Simulation summary

rev-vdW-DF2 on r2SCAN+rVV10 geometries run on single N atom on free-standing graphene with a divacancy whose 4 edge carbons are substituted by O, at the transition state for passing through (remark: bonds of the sheet break open; the spin state depends on the k-mesh) finished: M_tot (spin) = 0.00 Bohr magnetons
ωB97M-V//r2SCAN+rVV10 run on fluorinated (111)-oriented slab of bixbyite In₂O₃ with 3.4 × 10¹⁴ fluorine atoms per cm², reaction In* + 3 F* + 3 CH3COOH(g) → In vacancy + In(CH3COO)3(g) + 3 HF(g) at a top In atom (originally bonded to 3 O and 3 F), 1.78 nm² cell (remark: r2SCAN+rVV10 missed its lab check on which materials etch) finished: overall ΔE per removed atom = 5.16 eV
r2SCAN+rVV10 run on bare α-Al2O3(0001), reaction Ti(OiPr)4 → Ti(OiPr)3* + OiPr* (dissociative adsorption), 1.37 nm² cell finished: final length of the Ti-O bond formed in the reaction = 2.10 Å, final length of the O-Al bond formed in the reaction = 1.73 Å
r²SCAN run on a-InGaZnO (In:Ga:Zn = 1:4:1), In atom (bonded to 5 O; 3.77 Å from the defect) at interstitial H (charge -1; as H on metal; nearest metals Ga at 1.6 Å, Ga at 1.6 Å, Ga at 2.5 Å, Ga at 3.1 Å and Ga at 3.3 Å) (remark: such values missed their lab check, which had only other elements; a learned potential made the glass; usually not the lowest form at this charge; includes a lasting rearrangement of the glass) finished: C_Q (e²qQ/h) of ¹¹⁵In = -134 MHz, EFG asymmetry parameter η = 0.79
r2SCAN+rVV10 run on substrate-free 1L 2H-MoS₂ with one Re adatom (remark: the same atoms are lower as another defect; such values missed their lab check) finished: (2+/+) thermodynamic transition level above the valence band edge = -0.76 eV, (2+/+) thermodynamic transition level below the conduction band edge = 2.53 eV, Fermi-level position of the +2/+1 charge-state transition, with the vacuum level as zero = -6.92 eV, (+/0) thermodynamic transition level above the valence band edge = 0.55 eV, (+/0) thermodynamic transition level below the conduction band edge = 1.21 eV, Fermi-level position of the +1/0 charge-state transition, with the vacuum level as zero = -5.61 eV
RPBE//rev-vdW-DF2 run on cyclo[C(CH₂CH₃)CH₂CH₂CH₂CH](ads) → cyclo[C(CH₂CH₃)CH₂CH₂CHCH](ads) + H(ads) over Al-terminated NiAl (100) finished: activation energy (Ea) relative to the adsorbed reactant state = 0.91 eV, saddle-point energy with respect to the gaseous reactant = 0.49 eV
r2SCAN+rVV10 run on GaAlSb2 in P-4m2, As on Ga's site, an ordered alloy finished: Bader charge of the As atom in charge state +2 = -0.33 e, Bader charge of the As atom in charge state +1 = -0.23 e, Bader charge of the As atom in charge state 0 = -0.13 e
harmonic transition-state theory on RPBE//rev-vdW-DF2 run on the reaction CH3C(CH2)CH2* → CH3C(CH)CH2* + H* on Al/Cu-terminated θ-CuAl2(101) (remark: the surface itself rearranges) finished: log10 of the rate constant of the forward reaction in s⁻¹ at 200 °C = 1.0, log10 of the rate constant of the forward reaction in s⁻¹ at 300 °C = 3.1, log10 of the rate constant of the forward reaction in s⁻¹ at 400 °C = 4.6
r²SCAN run on wurtzite AlN with O on 6.25% of the anion sites and compensating vacancies on 2.08% of the cation sites, (0001) film at +3% biaxial strain, Al47N45O3 cell, uniform polarization reversal through the layered hexagonal structure (remark: the same calculation in r2SCAN+rVV10 missed its lab check; real films switch at far lower fields) finished: homogeneous-switching coercive field from the path's steepest slope, forward = 24.4 MV/cm, homogeneous-switching coercive field from the path's steepest slope, backward = 24.2 MV/cm
r2SCAN+rVV10 run on amorphous HfAl₂O₅ network, one triplet O2 molecule, at one cell's bottleneck, in a ring of 6 Al, 1 Hf and 7 O atoms, centred 1.85 Å from the nearest atom of the undisturbed glass, closest contact O to O 2.13 Å, at the transition state (remark: a learned potential made the glass; bonds of the glass change; the search can miss sites where the gas takes an electron or reacts; for the intact gas, which may also react with the glass; the gas is partly an ion, which semilocal DFT favours; some of the gas's spin passes to the glass; one of the path's saddles is unconfirmed, so the barrier may be too low; a lower path may be missing) finished: total Bader charge of the molecule = -0.49 e, on-molecule spin as a fraction of the free-molecule spin (S/S_free) = 0.73, bond length r of the molecule = 1.286 Å, largest shift in position of a host atom = 1.24 Å, glass deformation energy E_def = 3.23 eV
HSE run on nitrided SiO₂ film on the polar 4H-SiC surfaces, Si atom (bonded to 1 H at 1.48 Å and 3 C at 1.88 Å; bonded to the added H; 0.8 Å into the 4H-SiC from the interface at the Si face (0001) of 4H-SiC) at an O vacancy with added 2 H (charge +2; 1.3 Å into the amorphous SiO2 from the interface at the Si face (0001) of 4H-SiC) in a stack (remark: one small model of the interface) finished: silicon partial atomic charge (IAO scheme, ground state) = 0.93 e
LAK on r2SCAN geometries run on amorphous gallium-zinc oxide (5:1 Ga:Zn), O atom (bonded to 3 Ga and 1 Zn; to 3 Ga without the defect; 3.45 Å from the defect) at interstitial H (charge +1; as a hydroxyl; nearest metals Ga at 2.5 Å, Ga at 2.6 Å, Ga at 2.6 Å, Ga at 2.7 Å and Ga at 3.3 Å) (remark: such values missed their lab check; a learned potential made the glass; includes a lasting rearrangement of the glass) finished: oxygen-17 quadrupolar coupling C_Q = 3.88 MHz
r²SCAN run on vacant oxygen site near the boundary between amorphous SiO₂ and the (010) face of β-phase Ga₂O₃, 0.4 Å into the amorphous SiO2 from interface 1, at a site bonded to 2 Ga + 1 Si (remark: one site in one model; a metastable level in HSE06; not converged with the cell's size; the same calculation in HSE06 missed its lab check) finished: thermodynamic transition level ε(+2/+1) relative to the β-Ga₂O₃ VBM = 2.75 eV, thermodynamic transition level ε(+1/0) relative to the β-Ga₂O₃ VBM = 1.59 eV
HISS run on anatase (O₂Ti), scandium replacing titanium (Sc_Ti), net spin 0 μB at charge +1 and 1 μB at charge 0 (remark: the same atoms are lower as another defect; the spin is unsure; may be a broken-symmetry spin state) finished: configuration coordinate displacement ΔQ for the +1/0 transition = 2.64 amu^½ Å, max. atomic displacement, +1/0 = 0.22 Å
r²SCAN run on ordered Hf₀.₅Zr₀.₅O₂ in Pc, complex of tungsten replacing hafnium and carbon replacing oxygen (W_Hf–C_O), polar orthorhombic phase, Hf and Zr in alternate (001) planes, charge -2, on the O site with 2 Hf at 2.13 to 2.25 Å and 2 Zr at 2.13 to 2.26 Å (remark: such values missed their lab check) finished: O 1s binding energy shift from the defect-free crystal in the initial-state approximation, for one atom 3.2 Å from the defect centre (lower value of 2 site types at this distance) = -0.39 eV, O 1s BE shift vs. defect-free bulk in the initial-state approximation (single atom 3.2 Å from the defect centre, higher-valued of 2 environments at this distance) = -0.29 eV, initial-state chemical shift of the oxygen 1s binding energy for one atom 3.4 Å from the centre of the defect, referenced to the perfect lattice = -0.25 eV, initial-state chemical shift of the oxygen 1s binding energy for one atom 3.6 Å from the centre of the defect, referenced to the perfect lattice = -0.32 eV
rev-vdW-DF2 run on *(CH₃)₂NNH₂ → *CH₃N(CH₃)NH + *H over Pt(111) (remark: this method missed its lab check) finished: activation energy (Ea) relative to the adsorbed reactant state = 0.88 eV, saddle-point energy with respect to the gaseous reactant = -0.86 eV
harmonic transition-state theory on RPBE//rev-vdW-DF2 run on the reaction Ti(cyclo[CCHCHCHCH])(N(CH3)2)3* → Ti(N(CH3)2)3* + cyclo[CCHCHCHCH]* on Si/Ti-terminated C54-TiSi2(131) (axes a < b < c) (remark: the barrier may be too low, as DFT didn't follow the whole path) finished: log10 of the reverse rate constant in s⁻¹ at 300 °C, per site at unit coverages = -9.6
r2SCAN+rVV10//rev-vdW-DF2 run on the reaction SiCl2I2* → SiClI2* + Cl* on Co/Si-terminated CoSi2(110) (remark: the same calculation in rev-vdW-DF2 missed its lab check) finished: activation energy (Ea) relative to the adsorbed reactant state = 0.80 eV, saddle-point energy with respect to the gaseous reactant = -0.26 eV
LAK on r2SCAN geometries run on amorphous InGaZnO4 of low density (5.24 g/cm³), O atom (bonded to 2 In, 1 Ga and 1 Zn; to 1 In, 1 Ga and 1 Zn without the defect; 3.53 Å from the defect) at an O vacancy with one H 2.5 Å away (charge -1; as H on metal; the missing O was bonded to 1 In and 2 Zn; the metals nearest to the vacant site are Zn at 1.2 Å, In at 1.9 Å, Zn at 2.8 Å, Ga at 3.1 Å and Ga at 3.4 Å) (remark: such values missed their lab check; a learned potential made the glass; metals trap two of the electrons, and in HSE06 such forms are almost never as stable as charge +1; the sign means little, as η is near 1) finished: oxygen-17 quadrupolar coupling C_Q = 2.14 MHz
LAK on r2SCAN geometries run on a-InGaZnO (In:Ga:Zn = 1:1:2), Zn atom (bonded to 4 O; 3.31 Å from the defect) at an O vacancy (charge 0; the missing O was bonded to 1 In and 2 Zn; nearest metals Zn at 1.6 Å, Zn at 1.6 Å, In at 2.1 Å, Zn at 2.8 Å and In at 3.0 Å) (remark: such values missed their lab check; a learned potential made the glass) finished: C_Q(⁶⁷Zn) = -25.6 MHz
DD-PBE0 on HSE06 geometries run on diamond cubic Si, complex of the lithium interstitial and substitutional platinum (Liᵢ–Pt_Si), charge 0, spin 1/2, about C1 symmetry, nucleus: Si with 4 Si at 2.34 to 2.36 Å, 3.81 Å from the atom with the most spin (remark: the ground state is unsure; the isotropic part lacks core polarization) finished: ²⁹Si isotropic hyperfine coupling constant = -25.2 MHz, b(²⁹Si) (A∥ = a + 2b) = -3.91 MHz
HSE run on As vacancy near the interface of pseudomorphic In₀.₅Ga₀.₅As on InP(001), 3.7 Å into the In0.5Ga0.5As from interface 1, at a site bonded to 2 Ga + 2 In (remark: one site in one model; one charge is only metastable; the defect moves or rebonds away from this site; not converged with the cell's size; this method missed its lab check) finished: thermodynamic charge transition level ε(-1/-3) referenced to the In₀.₅Ga₀.₅As valence band maximum = 1.06 eV, energy from the -1/-3 defect transition level up to the In₀.₅Ga₀.₅As CBM = -0.54 eV, thermodynamic charge transition level ε(-1/-3) referenced to the InP valence band maximum = 1.52 eV, energy from the -1/-3 defect transition level up to the InP CBM = -0.20 eV, thermodynamic charge transition level ε(-2/-3) referenced to the In₀.₅Ga₀.₅As valence band maximum = 0.94 eV, energy from the -2/-3 defect transition level up to the In₀.₅Ga₀.₅As CBM = -0.43 eV
r²SCAN run on wurtzite GaN, complex of phosphorus replacing nitrogen and calcium replacing gallium (P_N–Ca_Ga), net spin 1 μB at charge 0 and 0 μB at charge -1 (remark: the pair isn't bound at some charges; such barriers missed their lab check, and real ones can be far lower) finished: classical electron-capture energy barrier from the crossing of the configuration-coordinate curves, initial charge 0 = 0.66 eV, Eb (Marcus), electron capture, q = 0 = 0.90 eV, Marcus hole-capture barrier, q = -1 = 0.02 eV
r2SCAN+rVV10 run on amorphous As₂Se₃ network, one N2 molecule, at one cell's lowest site, centred 2.84 Å from the nearest atom of the undisturbed glass, closest contact N to Se 3.15 Å, at rest (remark: a learned potential made the glass) finished: largest harmonic wavenumber of the guest species with the host immobilized = 2470 cm-1, 2nd highest guest harmonic frequency in the frozen-host approximation = 150 cm-1, 3rd highest harmonic frequency of the guest (host atoms fixed) = 140 cm-1, rigid-host harmonic frequency ω of guest mode 4 (in descending order of frequency) = 100 cm-1, rigid-host harmonic frequency ω of guest mode 5 (in descending order of frequency) = 90 cm-1, rigid-host harmonic frequency ω of guest mode 6 (in descending order of frequency) = 70 cm-1